| crystal | space group | case | theory | remark | result |
|---|---|---|---|---|---|
| otherwise clean Ge(001)-2×1 | - | reaction SiHCl2* → SiHCl* + Cl* (decomposition of an adsorbed fragment; the group's Cl moves to a surface Ge atom that is bonded to its site, and its Si atom bonds to a surface Ge atom that is bonded to its site) at neighbouring atoms of two dimers in one row (Ge-SiHCl2 and Ge-H), 2.56 nm² cell | transition-state theory on rev-vdW-DF2//r²SCAN+rVV10 | r2SCAN+rVV10 missed its lab check on barriers; a state with two lone dangling bonds may have a lower, spin-polarized form; the reference surface relaxed to a lower form | log10 of the rate constant of crossing the barrier in s⁻¹ (300 °C) 5.5; log10 of the rate constant of crossing the barrier in s⁻¹ (400 °C) 6.5; log10 of the rate constant of crossing the barrier in s⁻¹ (500 °C) 7.3 |
| interstitial H near the interface of Hf0.5Zr0.5O2/SiO2 on Si(001) | - | 0.7 Å into the amorphous SiO2 from interface 2, the first interface of SiO2 with Hf0.5Zr0.5O2, bonded to 1 O at charge +1, bonded to 1 Hf + 1 Zr at charge -1 | hybrid DFT (HSE06) | one site in one model; one charge is only metastable; the H stays a proton, with its electrons on the stack's own atoms; its depth differs with its charge; this method missed its lab check | transition level above valence band of Si (0/-1) -0.51 eV; transition level below conduction band of Si (0/-1) 1.64 eV; transition level above valence band of amorphous SiO2 (0/-1) 3.01 eV; transition level below conduction band of amorphous SiO2 (0/-1) 4.46 eV; transition level above valence band of amorphous Hf0.5Zr0.5O2 (0/-1) 2.59 eV; transition level below conduction band of amorphous Hf0.5Zr0.5O2 (0/-1) 2.72 eV |
| bare (111)-oriented Ir | - | band of the symmetric Ru-C stretch of CH bonded to two C and Ru (one mode per cell) at the reacting site after the step Ru(EtCp)2 → C14H17Ru* + H* (Ru(EtCp)2 dissociates at a C-H bond of an ethyl's CH3), in-plane cell area of 1.0 nm² | DFT (PBEsol) | not checked against measurements; the product may have lower forms | infrared intensity (per cell, field normal to the surface) 10 km/mol |
| polar orthorhombic ZrO$_{2}$ (space group 29) with a cation-site Sn fraction of 6.25% | - | (111)-oriented film at 0% epitaxial strain, biaxial, one Zr$_{30}$Sn$_{2}$O$_{64}$ special quasirandom structure, uniform switching through the t-phase | DFT (r2SCAN) | the same calculation in r2SCAN+rVV10 missed its lab check; real films switch at far lower fields | intrinsic coercive field from the path's steepest slope (forward) 10.2 MV/cm; intrinsic coercive field from the path's steepest slope (backward) 9.8 MV/cm |
| SiO$_{2}$/4H-SiC stack with (0001) and (000-1) interfaces | - | Si on C's site (charge +1; spin moment 1 μB; 0.4 Å into the 4H-SiC from the interface at the C face (000-1) of 4H-SiC; nearest its centre are Si at 0.0 Å, Si at 2.2 Å and Si at 2.2 Å) in a stack | PBEsol on HSE06 geometries | atoms' shifts narrowly missed their lab check; one small model of the interface | initial-state C 1s binding-energy shift caused by the defect (one atom 3.1 Å from the defect's centre, the lower in value of 2 sorts there) 0.81 eV; initial-state C 1s binding-energy shift caused by the defect (one atom 3.1 Å from the defect's centre, the higher in value of 2 sorts there) 0.87 eV; initial-state O 1s binding-energy shift caused by the defect (one atom 3.1 Å from the defect's centre) 0.70 eV; initial-state C 1s binding-energy shift caused by the defect (mean over 2 atoms 3.2 Å from the defect's centre, the 3rd highest in value of 3 sorts there) 0.42 eV; initial-state C 1s binding-energy shift caused by the defect (one atom 3.2 Å from the defect's centre, the 2nd highest in value of 3 sorts there) 0.47 eV; initial-state C 1s binding-energy shift caused by the defect (one atom 3.2 Å from the defect's centre, the highest in value of 3 sorts there) 0.69 eV |
| bare amorphous Al2O3 | - | one impact of a neutral 50 eV Ar atom, incident along the normal, on a line that passes 0.79 Å from O 0.6 Å below the top and 0.88 Å from Al 1.2 Å below the top, slab at 0 K, at the moment of the greatest force on the projectile | r²SCAN molecular dynamics | one trajectory, not a mean; a learned potential made the glass | force on the projectile 54.4 eV/Å; distance from the projectile to the nearest Al atom 1.46 Å; depth of the projectile (below the host's highest atom, negative above it) 0.06 Å; kinetic energy of the projectile 14.11 eV |
| fluorinated monoclinic HfO$_{2}$(001), 7.6 nm⁻² bridging F, then 0.9 nm⁻² O swapped for 2 F each | - | recoil ejection of HfF from the surface, HfF given 16.03 eV along the outward surface normal as one unit, bound by 3 Hf-O and 3 Hf-F bonds, Hf 1.70 Å beneath the top atom, 1.06 nm² cell, T = 0 K, one MD run, leaving fragment counted as the kicked atoms and any ligands that stayed on them, without those that detached | r²SCAN molecular dynamics | may be off, as the trajectory didn't conserve energy well | magnetic moment within the departing fragment's atomic spheres (at 140.45 fs) 0.00 μB; magnetic moment within the departing fragment's atomic spheres (at 171.56 fs) 0.00 μB; magnetic moment within the departing fragment's atomic spheres (at 201.56 fs) 0.00 μB; magnetic moment within the departing fragment's atomic spheres (at 231.56 fs) 0.00 μB; magnetic moment within the departing fragment's atomic spheres (at 266.17 fs) 0.00 μB; magnetic moment within the departing fragment's atomic spheres (at 303.17 fs) 0.00 μB |
| (111) surface of TiN with a full NH overlayer where the next nitrogen layer would lie | - | surface Ti atom (bonded to 3 N, and to O of the adsorbate; 0.7 Å above the adsorbate-free surface's top heavy atom) beside intact adsorbed OH, 1.08 nm⁻² coverage | r²SCAN ΔSCF on r²SCAN+rVV10 geometries | its lab check passed, but had no case like this; an idealized termination; a bond of the surface opens | core-level Ti 2p3/2 binding-energy shift (relative to the substrate's own line) 1.08 eV; initial-state part of the Ti 2p3/2 shift (relative to the substrate's own line) 0.64 eV; final-state (screening) part of the Ti 2p3/2 shift (relative to the substrate's own line) 0.44 eV |
| the reaction OH* → H* + O* on Si/Ti-terminated Ti5Si3(0001) | - | - | RPBE//rev-vdW-DF2 | the program warned about an electronic state | activation barrier from the adsorbed reactant 0.55 eV |
| dissociation of adsorbed AlH$_{3}$(N(CH$_{3}$)$_{3}$) into adsorbed AlH$_{3}$ and adsorbed N(CH$_{3}$)$_{3}$ on Ru(0001) with 11.8 F nm⁻² preadsorbed | - | in-plane cell area 1.02 nm² | RPBE//rev-vdW-DF2 | only an estimate, as no saddle converged; the clean surface's value is doubtful | energy of the transition state less that on the clean surface, both relative to the gas 0.77 eV |
| Si–N bond cleavage in Si(CH$_{3}$)$_{3}$-NHSiH$_{3}$ (a cluster model of SiCN) by aqueous F⁻ in the presence of NH$_{4}$⁺ | - | 1 M pre-complexed etchant, +3 explicit H2O, associative route | ωB97M-V/SMD//B3LYP-D4 | this method missed its lab check; in ωB97M-V/SMD it lies below a neighboring minimum, so is no barrier from that side | Gibbs energy of the second transition state relative to the separated reactants (Si-N breaks, 25 °C) 28.9 kJ/mol |
| H at an interstitial site in low-density amorphous InGaZnO$_{4}$, ρ = 5.53 g cm⁻³ | - | independent structural model 8 with 168 atoms | HSE06 (relaxed in HSE06) + transition-state theory with r²SCAN prefactors | a learned potential made the glass; the activation energy is too high, to judge by measurements | log10 of the diffusivity's Arrhenius prefactor in cm²/s (charge +1, 100 to 400 °C) -1.1 |
| zinc-blende GaAs | - | antisite gallium on the arsenic sublattice next to a hydrogen interstitial, M$_{tot}$ = 0 μ_B at q = +1, M$_{tot}$ = 1 μ_B at q = 0 | HSE06 + one-dimensional multiphonon theory | the spin is unsure; near or past the s-wave limit, so it only shows fast capture; such values missed their lab check badly, and real capture can be far faster | direct multiphonon capture cross-section at 300 K (hole capture at charge 0) 1.9e-13 cm²; direct multiphonon capture cross-section at 150 K (hole capture at charge 0) 3.4e-13 cm²; direct multiphonon capture cross-section at 450 K (hole capture at charge 0) 1.3e-13 cm²; direct multiphonon capture coefficient at 300 K (hole capture at charge 0) 2.8e-06 cm³/s; activation energy of the capture cross-section near 300 K (hole capture at charge 0) -0.02 eV |
| step SiH$_{4}$* + F* -> SiH$_{3}$* + HF* on Si-terminated tetragonal MoSi$_{2}$(112) at 9.7 F per nm² precoverage | - | in-plane cell area 1.24 nm² | harmonic transition-state theory on r²SCAN+rVV10//rev-vdW-DF2 | the same calculation in rev-vdW-DF2 missed its lab check on clean surfaces' barriers; the surface itself rearranges; the layer rearranges into a higher form than its reference, and a lower one may exist; may include a further rebuilding of the surface | log10 of the forward rate constant in s⁻¹ (200 °C, per site at unit coverages) -12.9; log10 of the forward rate constant in s⁻¹ (300 °C, per site at unit coverages) -8.6; log10 of the forward rate constant in s⁻¹ (400 °C, per site at unit coverages) -5.5; log10 of the backward rate constant in s⁻¹ (300 °C, per site at unit coverages) -1.5 |
| WSi$_{2}$ | I4/mmm, no. 139 | 0.2 at.% W-rich | PBEsol + transition-state theory with r²SCAN vibrations | the same calculation in r2SCAN missed its lab check on diffusion in compounds; a lower path may exist; may not be converged with the cell's size | Arrhenius activation energy at 300 °C of the net-transport (not tracer) diffusivity of whole formula units (along c) 3.16 eV; log10 of the net-transport (not tracer) diffusivity of whole formula units in cm²/s at 100 °C (along c) -46.1; log10 of the net-transport (not tracer) diffusivity of whole formula units in cm²/s at 300 °C (along c) -31.2; log10 of the net-transport (not tracer) diffusivity of whole formula units in cm²/s at 400 °C (along c) -27.0 |
| zircon-type ZrSiO$_{4}$ | - | interstitial arsenic diffusion, path: the lowest for long-range travel along one line, charge +3 | DFT (PBEsol) | a rival form or path lies close; not checked against measurements | migration volume (positive if pressure raises the barrier) -0.8 Å³; slope of the migration barrier with tensile biaxial strain in the (001) plane 35 meV/%; slope of the migration barrier with tensile strain under uniaxial stress along [100] 16 meV/% |
| GaAs (F-43m) with 6.25% of the Ga atoms replaced by Ca (1.4×10²¹ cm⁻³) | - | periodic doping, neutral charge state, lattice vectors held at pristine r2SCAN values, -43m symmetry at the dopant | DFT (r2SCAN) | not checked against measurements | mean nearest-neighbor distance of Ca 2.734 Å; displacement of Ca from the lattice site 0.00 Å; mean nearest-neighbor distance of the replaced atom in the undoped host 2.454 Å |
| beta-Si$_{3}$N$_{4}$ | P6$_{3}$/m, no. 176 | silicon-site carbon next to silicon-site hafnium, M$_{tot}$ = 0 μ_B at q = 0, M$_{tot}$ = 1 μ_B at q = -1 | DFT (r2SCAN) | such energies were too low in their lab check | vertical emission energy if radiative (electron capture at charge 0) 1.41 eV; vertical photoionization energy (electron release from charge -1) 3.17 eV; vertical emission energy if radiative (hole capture at charge -1) 1.82 eV; vertical photoionization energy (hole release from charge 0) 3.58 eV |
| α-cristobalite SiO2(101) with 4.9 single silanols per nm² | - | band of the Si-O stretch of OH bonded to Si (mixed with the motion of the slab's own bonds; one mode per cell) at the reacting site before the step O-HfBr3* + H2S → O-HfBr2(SH)* + HBr (earlier: HfBr4 binds at O-H and loses Br as HBr), 1.6 nm² cell | r²SCAN+rVV10 | - | mean length of the stretching bonds 1.620 Å; Cartesian force constant between the bond's two atoms (along the bond) 27.6 eV/Å²; share of the named motion in the band 72 % |
| reactant complex of the gas-phase protolysis Ti(CH3CH(CH3)O)4 + HI → Ti(CH3CH(CH3)O)3I + CH3CH(CH3)OH | - | singlet state | ωB97X-D3(BJ) | - | entropy at 298 K and 1 bar relative to the separated reactants -154.4 J/(mol K); total Hirshfeld charge on the first reactant's atoms 0.38 e |
| TiAl | P4/mmm, no. 123 | N atoms dispersed at random in the lattice interstices, N$_{defects}$/N$_{sites}$ = 5.9/100 | DFT (PBEsol) | - | typical distance from N to the nearest N 3.12 Å; typical distance from N to the nearest Al 2.00 Å; typical distance from N to the nearest Ti 2.03 Å; typical distance from Al to the nearest Al 2.80 Å; typical distance from Al to the nearest Ti 2.79 Å; typical distance from Ti to the nearest Ti 2.80 Å |
| aqueous cleavage of the Si-Si bond of SiH-Si at a corner of a ten-atom cage cut from silicon and capped with H, as on a (111) face (a cluster model of silicon) by F⁻ with NH4⁺ | - | 3 extra explicit H2O, [preassociated etchant] = 1 M, direct route, no adduct | ωB97M-V/C-PCM//B3LYP-D4 | this method missed its lab check; the change with temperature is unreliable; rough, as its top isn't a saddle; B3LYP-D4 and ωB97M-V disagree, so the saddle may be misplaced | log10 of the Eyring rate per bond in s⁻¹ (80 °C, 1 mol/L of preassociated etchant) -5.2 |
| beta-Ga2O3 | C2/m | Ge on Ga's site next to Zn on Ga's site, charge +1, spin 1/2, on the Ga site with 4 O at a mean 1.84 Å and the Ga site with 4 O at a mean 1.84 Å, about C1 symmetry, nucleus: Ga with 6 O at 1.93 to 2.07 Å, 2.03 Å from the atom with the most spin | r²SCAN on HSE06 geometries | the isotropic part lacks core polarization; in a test radical the isotropic part was over 25% off the all-electron value | isotropic ⁶⁹Ga hyperfine coupling a -48.5 MHz; axial ⁶⁹Ga hyperfine coupling b (A∥ = a + 2b) -0.42 MHz |
| amorphous InGaZnO_x (In/Ga/Zn molar ratio 1/1/4) | - | Ga atom (bonded to 4 O; 2.78 Å from the defect) at an O vacancy holding two H (charge +2; as one H on metal and a hydroxyl; the missing O was bonded to 2 In and 2 Zn; nearest metals In at 1.9 Å, Zn at 2.1 Å, Zn at 2.2 Å, Ga at 3.1 Å and In at 3.2 Å) | HSE06 on r²SCAN geometries | such values missed their lab check; a learned potential made the glass | quadrupole coupling C_Q of ⁷¹Ga -28.9 MHz |
| AlN(10-10), with one NH2 on each top Al and one H on each top N | - | band of the scissor of NH2 bonded to Al and Hf (one mode per cell) at the reacting site before the step N-H* + N-Hf(NH2)3* → (N)2Hf(NH2)2* + NH3 (earlier: HfCl4 binds at N-H and loses Cl as HCl, then NH3 replaces the grafted group's Cl with NH2, releasing HCl (three times)), 0.9 nm² cell | DFT (PBEsol) | not checked against measurements; another conformer than in r2SCAN+rVV10; rough, from few k-points | infrared intensity (per cell, summed over both in-plane directions) 11 km/mol |
| Nb(110) (clean surface) | - | ordered monolayer of the thiol C6H6S (R-SH → RS* + ½ H2, R = phenyl) | r²SCAN+rVV10 on rev-vdW-DF2 geometries | not checked against measurements; a small difference, which magnifies errors | reaction energy per added molecule (on going from 4.34 to 5.21 per nm², negative if favourable) -1.9 eV |
| the reaction Mo(CH2CHCH2)Cp(CO)2* → Mo(CH2CHCH2)(CO)2* + (Cp)* on Mo(321) precovered with 1.8 (Cp) per nm² | - | 1.67 nm² cell | harmonic transition-state theory on optB88-vdW//rev-vdW-DF2 | the same calculation in rev-vdW-DF2 missed its lab check on clean surfaces' barriers; an adsorbate's ring lies on the surface, and has nearly left its metal; it may split as it lands; the barrier may be far too high, as the path may not begin at the reactant's lowest pose; a lower path, on which other bonds change too, may exist; only an estimate, as no saddle converged; may be too fast, as any rise to the separated fragments isn't counted | log10 of the forward rate constant in s⁻¹ (200 °C) -35.2; log10 of the forward rate constant in s⁻¹ (300 °C) -26.3; log10 of the forward rate constant in s⁻¹ (400 °C) -20.1 |
| otherwise H-covered GaN(0001) | - | reaction H2O(g) + Cl* → OH* + HCl(g) (exchange with a surface group; the molecule's H atom bonds to the surface group's Cl atom, and the rest of the molecule stays on the surface) at a surface Ga atom, H on three top atoms in four, a neighbouring Ga bears H, 1.05 nm² cell | ωB97M-V//r²SCAN+rVV10 | not checked against measurements | adsorption energy before reaction (negative if bound) -1.61 eV; reaction energy (from the separated reactants to the separated products) 0.87 eV |
| InN:Te (P6_3mc, N_Te = 4.5×10²⁰ cm⁻³, substitutional on 1.39% of the N sublattice) | - | periodic dopants in the neutral charge state, lattice vectors of the r2SCAN-relaxed undoped host, spin-orbit effects omitted | TASK on r²SCAN geometries | not checked against measurements | dopant scattering potential for electrons (rms matrix element times cell volume, between states 0.37 Å⁻¹ apart and 0.90 eV from the band edge) 56 eV Å³ |
| near-interface As vacancy at Al$_{2}$O$_{3}$ on As-terminated GaAs(001) | - | GaAs side of interface 1 (upper As-terminated (001) face, against Al$_{2}$O$_{3}$), 0.7 Å deep, coordinated by 2 Al + 2 Ga | hybrid DFT (HSE06) | one site in one model; the carrier is trapped on other atoms nearby | net spin moment (charge state -2) 1 μB; shortest distance across the vacancy, Al-Al (charge state -2) 2.49 Å; largest Hirshfeld spin of one atom, on As (charge state -2) 0.62 μB |
| OH⁻ attack on a TaO(OH)$_{2}$-OTaO(OH)$_{2}$ cluster representing Ta$_{2}$O$_{5}$ with Ta–O bond rupture in aqueous medium | - | 6 extra explicit H2O, [etchant] = 1 M, hydrolysis pathway | ωB97M-V/SMD//B3LYP-D4 | this method missed its lab check; includes the metal's uptake of water; the metal may hold too few waters; forms with a further bridge, which can be much lower, were left out | Gibbs energy of the reactant complex relative to the separated reactants (25 °C) -159.9 kJ/mol; Gibbs energy of the transition state relative to the separated reactants (Ta-O breaks, 25 °C) -101.4 kJ/mol; Gibbs energy of the product complex relative to the separated reactants (25 °C) -124.7 kJ/mol |
| rutile TiO2 | P42/mnm | Ru on Ti's site, charge 0, spin 1, about D2h symmetry, nucleus: Ru with 6 O at 1.94 to 2.00 Å, part of the defect and with the most spin | PBEsol on HSE06 geometries | transition-metal guests' couplings missed their lab check; the orbital term is left out, and may be large | isotropic ¹⁰¹Ru hyperfine coupling a 48.1 MHz; axial ¹⁰¹Ru hyperfine coupling b (A∥ = a + 2b) -15.2 MHz |